1. Tl₂ZrF₆ (space group P3̄m1), 5 GPa: r2SCAN total (electronic + ionic) dielectric constant 16.7
2. InGaN2 (space group R3m): r2SCAN theoretical density 6.558 g/cm3, mean NN distance 2.010 Å, lattice parameter along the a axis 3.353 Å, unit-cell edge length c 33.17 Å, ⟨d⟩ from the N site to its 4 NNs 2.062 Å
3. Fe₂CoIr₆ (space group P3̄1m), ε_biax = +3% in the (0001) plane: PBEsol+SOC density of electronic states g(E) within roughly 0.2 eV on either side of the Fermi level 1.055 states/eV per atom, largest atomic spin magnetic moment 2.573 μB, maximum absolute site-resolved orbital moment m_orb 0.109 μB
4. TaW₂N₃ (space group P31m): PBEsol minimum optical phonon frequency ω_min at the Γ point (imaginary modes negative) -84.64 1/cm
5. BaNb₂F₆ (space group P3̄1m): PBEsol C44 42.68 GPa, maximum zone-centre vibrational frequency of the computational cell 508.8 1/cm, Poisson's ratio (Voigt–Reuss–Hill average) 0.311, longitudinal sound speed in the polycrystalline material 5.226 km/s, shear sound speed (polycrystalline) 2.737 km/s, Debye temperature derived from elastic moduli 371.0 K
6. NbReMo₂Se₈ (space group Pmm2), ε_biax = +3% in the (010) plane, all other strains zero: TM density of electronic states g(E) within roughly 0.4 eV on either side of the Fermi level 0.426 states/eV per atom
7. LuAu₄In (space group Cmmm): WC density of electronic states g(E) within roughly 0.2 eV on either side of the Fermi level 0.332 states/eV per atom
8. WMoIrCo (space group Pmmm), +2.4% biaxial strain in the (001) plane: HISS calculated electronic band gap 0.00 eV